DFT results

Crystal, Space group, System, Theory, Remark, Result
Si (silicon), -, "pair made of a substitutional Sb dopant and the Cl interstitial, spin magnetic moments of 1 and 0 μB in charge states +1 and 0, respectively, metastable in charge state 0", DD-r2SCAN, one charge is never the lowest (negative U); the pair isn't bound at some charges; one vibration describes it poorly; such values missed their lab check, "Huang Rhys factor (charge +1, from the geometry of charge 0) 20; effective phonon energy (charge +1, along the +1/0 configuration coordinate) 14 meV; Huang Rhys factor (charge 0, from the geometry of charge +1) 17; effective phonon energy (charge 0, along the +1/0 configuration coordinate) 14 meV; emission width at 0 K (electron capture at charge +1) 0.03 eV; emission width at 0 K (hole capture at charge 0) 0.07 eV"
ceria (CeO2), -, "P at the O position, μ_i = μ_i(pure element) for every species", rev-vdW-DF2 with HSE06 band edges, an unsure finite-size correction; not checked against measurements, formation energy with Fermi level in mid gap 2.06 eV; most stable charge with Fermi level in mid gap 7 e
Si substituting for Hf at the 180° domain wall on (010) in ferroelectric orthorhombic (Pca2_1) HfO2, -, "with the tetragonal pattern kept and the polar layers in register, at -1% biaxial strain across the polar axis, charge 0, defect at (0, 0, 0) of the non-polar parent's cell, one defect per 53 Å² of wall", LDA on r2SCAN+rVV10 geometries, "not checked against measurements; the wall slides freely from some places; the wall is held partway through a step, so it depends on the defects' spacing", binding energy to the wall (positive if they attract) 0.764 eV
wurtzite AlN with Ca on 16.7% of the cation sites and Si on 16.7% of the cation sites, -, "(0001) film at +2% biaxial strain, one quasi-random Al32Ca8Si8N48 cell", DFT (LDA), not checked against measurements, longitudinal sound speed along c at open circuit 9.41 km/s
zinc blende AlN co-doped with 12.5% Mg and 12.5% Zr on the cation sites, -, "fully relaxed, single Al36Mg6Zr6N48 SQS", r2SCAN+rVV10, -, volume per cation site 22.52 Å³
gaseous RuO(OH)2, -, name: dihydroxooxoruthenium, B2GP-PLYP-D3(BJ)//ωB97X-D3(BJ), not checked against measurements; a ground state's spin is unsure, vertical electron affinity 1.86 eV; adiabatic electron affinity 2.06 eV
"gas-phase dissociative ionization e⁻ + Ru(PhEt)(C4H6) → Ru(PhEt)⁺ + 1,3-C4H6 + 2 e⁻", -, "PhEt: ethylbenzene, ligand: butadiene", B2GP-PLYP-D3(BJ)//ωB97X-D3(BJ), not checked against measurements, thermochemical threshold energy at 0 K 10.13 eV
bond scission in a free Se(NCO)2 molecule to form Se(NCO) and NCO, -, -, r2SCAN-D4//ωB97X-D3(BJ), not checked against measurements, bond dissociation energy at 0 K 2.38 eV
N on O's site in amorphous In-Zn oxide (In:Zn = 5:1), -, "at an O site originally bonded to Zn at 1.90 Å, In at 2.09 Å, In at 2.22 Å", DD-PBE0, "a learned potential made the glass; not checked against measurements, and a related check on crystals missed; a single hole may be bound too weakly; one site in one model", effective correlation energy U 0.22 eV
third intermediate in the aqueous cleavage of the Ge-Ge bond of Ge(SiH3)2(OH)-GeH3 (a cluster model of SiGe) by water, -, "3 further explicit waters, in pure water, associative path; at this point: with the bond broken and a new group on the center", ωB97M-V/SMD//B3LYP-D4, -, intrinsic atomic orbital charge on the central Ge 0.80 e; intrinsic atomic orbital charge on the leaving Ge -0.29 e
"Ir(111), with a quarter layer of O in fcc hollows (2×2)", -, "Cl atom (bonded to Si, and to Ir of the surface) of intact adsorbed SiMe3Cl, coverage 0.98 per nm²", RPBE ΔSCF on r2SCAN+rVV10 geometries, "not checked against measurements; at best metastable, as a reacted form is lower", "core-level Cl 2p3/2 binding-energy shift (relative to Cl bonded to Si in gaseous SiMe3Cl, after adding the adsorbate-free surface's work function) -0.55 eV"
orthorhombic (Pca2_1) Hf0.5Zr0.5O2(111) ferroelectric capacitor with Ru(0001) electrodes at zero bias, -, "6 cation planes thick, ordered alloy, hcp Ru strained to fit the film, abrupt single-domain model, polarization counted from cubic fluorite, with 1/2 O added and 1/2 H added for each outermost cation at its top interface, polarized toward the top interface", RPBE on r2SCAN+rVV10 geometries, not checked against measurements; the film became distorted at an interface, shift of the top interface's electron barrier from the stoichiometric interface's 0.56 eV
amorphous In-Ga-Zn oxide (In:Ga:Zn = 5:1:3), -, "O atom (bonded to 4 In; 3.15 Å from the defect) at an O vacancy holding two H (charge 0; as two H on metals; the missing O was bonded to 3 In and 1 Zn; nearest metals In at 2.0 Å, In at 2.5 Å, Zn at 2.5 Å, In at 2.7 Å and In at 2.8 Å)", DFT-r2SCAN, such values missed their lab check; a learned potential made the glass; includes a lasting rearrangement of the glass, quadrupole coupling C_Q of ¹⁷O 3.51 MHz; field-gradient asymmetry η 0.61
polar orthorhombic (Pca21) HfO2 with Pb on 9.38% of the cation sites and compensating vacancies on 4.69% of the O sites, -, "stress-free, one quasi-random Hf29Pb3O61 cell", DFT (LDA), not checked against measurements, lattice constant a 5.227 Å; lattice constant b 4.967 Å; lattice constant c 5.060 Å
"OH-covered SiO2 (0001) surface (α-quartz model) with 9.7 silanediol-type hydroxyls per nm², counted as OH", -, "etch step (*O)2SiF2 + H2O(g) → (*O)SiF2(OH) + *OH (H2O breaking the Si-O back bond), surface area of 1.44 nm² per cell", RPBE//r2SCAN+rVV10, r2SCAN+rVV10 missed its lab check on barriers, activation barrier (from the adsorbed state) 1.70 eV; transition-state energy (relative to the separated reactants) 1.34 eV; reverse barrier 1.10 eV
rutile modification of TiO2, -, "(110) film at -2% biaxial strain, space group Imma, the ideal rutile cell's axes a ≤ b, single domain at 0 K and fixed strain", DFT (LDA), the same calculation in r2SCAN+rVV10 missed its lab check; undoped rutile TiO2 comes out much too soft, lowest principal static permittivity 58.1; middle principal static permittivity 132; highest principal static permittivity 141
ZrN (zirconium nitride), "Fm-3m, cubic", "freestanding 0.66-nm-thick (111)-oriented thin film, conduction along [10-1] at 300 K, 5 layers of atoms, each face ending in zirconium", PBEsol on rescaled r2SCAN geometries, not checked against measurements, ballistic conductance per width 5.74 G₀/nm; ballistic conductance per cross-sectional area 0.677 ×10¹⁵ S/m²; ratio to the bulk's ballistic conductance per area 0.592; ratio to the bulk's conductivity (at the same constant relaxation time) 0.188; share of the ballistic conductance in the majority spin channel 33 %
bare Mo(110), -, "O atom (bonded to C; one of 3 alike) of intact adsorbed W(CO)6, coverage 0.89 per nm²", RPBE ΔSCF on r2SCAN+rVV10 geometries, "its lab check passed, but had no case like this; partly dissociated, with a bond stretched by over 18%; a charge-transfer final state, so the main line may lie higher", "core-level O 1s binding energy (from the Fermi level, calibrated to one measured line) 532.55 eV"
IrSi (iridium monosilicide), "Pnma, orthorhombic", "(100)-oriented surface, outer planes as cut: Si/Si/Ir2/Si at depths of 0.0/0.7/1.8/2.8 Å, axes: 5.6 × 3.3 × 6.3 Å", r2SCAN+rVV10//rev-vdW-DF2, not checked against measurements, surface energy (at mid-range chemical potentials) 2.75 J/m²
gaseous C2H5F⁺, -, "doublet, cation of: fluoroethane", ωB97X-D3(BJ), -, shortest C-H bond length 1.088 Å; longest C-H bond length 1.093 Å; C-C distance 1.879 Å; C-F bond length 1.290 Å
O3 adsorbed at the bare (110) facet of In0.5Ga0.5As, -, "coverage 0.69 per nm², reacted: split into O2 (on As and Ga) and O (on As and Ga), 1 O-O bond opened", ωB97M-V//r2SCAN+rVV10, the same calculation in r2SCAN+rVV10 missed its lab check; the alloy is an ordered stand-in; other products may be lower, reactive adsorption energy from the gas (negative if exothermic) -5.18 eV
H-terminated Si0.5Ge0.5(100)-(2×1) with one H per dimer atom, -, "etch step (*Si)Ge(OH)3 + H2O(g) → *SiH + Ge(OH)4(g) (H2O breaking the last Ge-Si back bond; once the site has reacted with 2 H2O), Ge site with initial Ge-O bond lengths of 1.78, 1.79 and 1.80 Å and Ge-Si of 2.39 Å, cleavage of the 2.39 Å bond, 1.22 nm² surface cell", r2SCAN+rVV10, one random arrangement of the alloy, zero-point correction to the adsorption energy before reaction 0.09 eV
free-standing (001) slab of tetragonal (P42/nmc) Hf0.5Zr0.5O2 with 6 cation layers, -, "(hkl) in the 3.6 × 3.6 × 5.2 Å cell setting, Hf/Zr ordered in alternate planes, 2×1 in-plane supercell, no adsorbates", PBEsol on r2SCAN+rVV10 geometries, not checked against measurements; it may have no barrier to the lower form; only metastable, surface energy (mean of both faces) 1.39 J/m²; energy relative to the bulk monoclinic (P21/c) phase 478.4 meV per cation; magnitude of the difference between its faces' vacuum levels 0.00 eV
adsorbed layer of Ta atoms on Si-terminated TaSi2(10-12), -, in-plane cell area 1.53 nm², r2SCAN+rVV10//rev-vdW-DF2, not checked against measurements; the surface itself rearranges; lies above a mixture of thinner and denser layers in rev-vdW-DF2, "mean formation energy per adsorbate (3.9 per nm², against Ta(s)) 0.54 eV"
low-density a-InGaZnO4 model with ρ = 5.24 g·cm⁻³, -, "O atom (bonded to 2 In and 1 Ga; to 3 In and 1 Ga without the defect; 3.12 Å from the defect) at an O vacancy holding one H (charge +1; as H on metal; the missing O was bonded to 1 In, 2 Ga and 1 Zn; nearest metals Ga at 2.0 Å, Ga at 2.0 Å, Zn at 2.1 Å, In at 2.4 Å and Zn at 3.7 Å)", LAK on r2SCAN geometries, such values missed their lab check; a learned potential made the glass; the structure isn't a minimum in HSE06, quadrupole coupling C_Q of ¹⁷O 3.53 MHz
polar orthorhombic hafnium oxide, "Pca21, orthorhombic", "Y at the Hf position, net magnetization 1 μB (q = 0), 0 μB (q = -1)", DFT-r2SCAN, the same atoms are lower as another defect; the host itself traps this carrier about as well; this method missed its lab check, transition level above valence band (0/-1) 0.02 eV; transition level below conduction band (0/-1) 4.92 eV
"HF-exposed hydroxylated m-ZrO2(-111) (starting surface 4.5 bridging OH/nm², HF uptake 3.0 per nm²)", -, surface area of 1.33 nm² per cell, r2SCAN+rVV10, "a rebuilt layer, which a real surface needn't reach", mean Bader charge (added H bonded to 1 O) 0.65 e; mean H-O bond length (added H bonded to 1 O) 0.986 Å
an adlayer of atomic Cl on Al/Co-terminated CoAl(110), -, 0.91 nm² cell, RPBE//rev-vdW-DF2, not checked against measurements, "mean formation energy per adsorbate (1.1 per nm², against Cl2(g)) -1.94 eV; mean formation energy per adsorbate (3.3 per nm², against Cl2(g)) -1.97 eV; mean formation energy per adsorbate (4.4 per nm², against Cl2(g)) -2.00 eV; mean formation energy per adsorbate (6.6 per nm², against Cl2(g)) -1.78 eV; mean formation energy per adsorbate (7.7 per nm², against Cl2(g)) -1.65 eV; mean formation energy per adsorbate (8.8 per nm², against Cl2(g)) -1.59 eV"
cyclo-CCH(O)CH2CH2CCHCH2CH2 adsorption structure on Rh(211), -, -, rev-vdW-DF2, this method missed its lab check, "formation energy (against H2O(g), CH4(g) and H2(g)) 6.85 eV"
gas-phase dissociative electron attachment e⁻ + CpH → C5H5⁻ (SMILES [C]1=CCC=C1) + H, -, parent molecule: cyclopentadiene, ωB97M-V//ωB97X-D3(BJ), not checked against measurements, thermochemical threshold energy at 0 K 3.81 eV
GaSb (gallium antimonide), -, "P at the Sb position, N_defect = 1E+20 cm-3, zero defect charge", r2SCAN + T-matrix and Boltzmann transport, this method missed its lab check, reduction of the lattice thermal conductivity at 300 K 28 %; added thermal resistivity at 300 K 11 m K/kW
glassy In2O3, -, "O atom (bonded to 4 In at 2.17 to 2.49 Å), quenched, defect-free, sample ID 2", LAK on r2SCAN geometries, such values missed their lab check; a learned potential made the glass, quadrupole coupling C_Q of ¹⁷O 1.37 MHz